Computed values

- C8H16Cl3N4S2Sb (P-1, No. 2): r2SCAN+rVV10 shifted to the HSE06 gap direct optical absorption onset E_onset at 1 μm⁻¹ 3.91 eV, calculated absorption threshold measured from the band-gap energy 0.10 eV, direct optical absorption onset E_onset at 10 μm⁻¹ 3.94 eV, direct absorption coefficient at 589 nm 0.00 per μm, ideal solar cell efficiency η (thickness L = 0.5 μm, direct absorption) 0.1 %
- Mg6Pd2Ga (Immm, No. 71): r2SCAN V/N 19.3 Å3/atom
- YScNi2 (Fm-3m, No. 225): r2SCAN mean Bader charge on yttrium atoms 1.50 e, mean Bader charge on scandium atoms 1.47 e, mean Bader charge on nickel atoms -1.48 e
- CdInSnCl5 (C2/c, No. 15): r2SCAN+rVV10 mean Bader charge on cadmium atoms 1.18 e, mean Bader charge on indium atoms 0.82 e, mean Bader charge on tin atoms 1.36 e, mean Bader charge on chlorine atoms -0.67 e
- Ag2IrF7 (C2/c): r2SCAN calculated Eg^dir (with SOC) 1.23 eV
- Fe4(C2O4)(PO4)2·2H2O (P21/c): r2SCAN+U+rVV10 maximum integrated spin magnetization within an atomic sphere 3.41 Bohr magnetons, altermagnetic stabilisation energy, min E_other − min EAM -1.4 meV per magnetic atom
- Y3InAl (Cmcm, No. 63): r2SCAN 44 component of the elastic stiffness tensor in Voigt notation 53.3 GPa, 55 component of the elastic stiffness tensor in Voigt notation 34.3 GPa, 66 component of the elastic stiffness tensor in Voigt notation 53.4 GPa
- CuGa2(SeO3)4 (P21/c): r2SCAN+rVV10 46 component of the elastic stiffness tensor in Voigt notation -1.3 GPa
- Tl3Cu2CrF9 (C2/m, No. 12): r2SCAN+U PDOS(EF) of thallium 6s orbitals per eV per atom of Tl 0.00, PDOS(EF) of thallium 6p orbitals per eV per atom of Tl 0.002, PDOS(EF) of copper 3d orbitals per eV per atom of Cu 0.51, PDOS(EF) of chromium 3d orbitals per eV per atom of Cr 0.010, PDOS(EF) of fluorine 2p orbitals per eV per atom of F 0.015
- C9H6F3N (P21/c, No. 14): r2SCAN+rVV10 V/N 9.8 Å3/atom
- Ti6PdGaN2 (Fm-3m, No. 225): r2SCAN fractional change in magnetic moment per fractional change in volume 1.19, bulk modulus −V(∂P/∂V) 185 GPa
- rutile NbO2 (P42/mnm): r2SCAN wavelength of the reflectance dip 400 nm, R_min at the reflectivity dip 12 %
- Zn2ZrF8 (C2/m, No. 12): r2SCAN splitting of the top two valence bands 0.00 eV
- La3AgMn4O12 (P2, No. 3): r2SCAN+U magnetisation μ0M 0.71 T, spin polarization at EF 100 %
- Tm3Cu4Ge4 (Immm, No. 71): r2SCAN 44 component of the elastic stiffness tensor in Voigt notation 74.3 GPa, 55 component of the elastic stiffness tensor in Voigt notation 71.8 GPa, 66 component of the elastic stiffness tensor in Voigt notation 93.9 GPa
- BaIr2Sn2 (I4/mmm, No. 139): r2SCAN first-neighbor distance r(Ir–Ir) 2.50 Å, Ir–Sn nearest-neighbor distance 2.74 Å, Ba–Ir nearest-neighbor distance 3.49 Å